formula, symmetry, functional, heat of formation [eV atom⁻¹]
La6Th2Ru13Os3, R-3m, r2SCAN meta-GGA, -0.18
In6Zr9N13, P-3m1, r2SCAN meta-GGA, -1.28
CsLa4Ni9ZnGe10, I-4m2, r2SCAN meta-GGA, -0.57
Y2Co7, R-3m, r2SCAN meta-GGA, -0.08
Cd2GaTaN4, I-4, r2SCAN meta-GGA, -0.48
CoPt3Cu, R3m, r2SCAN meta-GGA, -0.12
Nb2S3, P-6m2, r2SCAN meta-GGA, -1.22
ThCr4C4, I4/m, r2SCAN meta-GGA, -0.15
CaAu3Al7, R-3c, r2SCAN meta-GGA, -0.50
OsTeSe, P213, r2SCAN+rVV10, -0.20
Sr3CuZn2Si3, Cmcm, DFT-LDA, -0.45
Ac2Pd5Au, P4/mmm, r2SCAN meta-GGA, -0.73